Computed values

Q: What does harmonic transition-state theory on r²SCAN+rVV10//rev-vdW-DF2 give for the decomposition of surface-bound HCOOH to surface-bound CHOH and O on Mo(321) with 9.0 coadsorbed CO per nm² (lateral cell area: 1.11 nm²) (remark: the same calculation in rev-vdW-DF2 missed its lab check on clean surfaces' barriers; the layer has a lower arrangement that the search missed; the barrier may be too high, as the path starts above the reactants' lowest state; the layer rearranges into a higher form than its reference, and a lower one may exist; the search may have missed a lower arrangement of the layer; any barrier to entering the layer is left out)?
A: The log10 of the reaction probability per collision from the gas (300 °C, if the layer doesn't block it) is -0.1.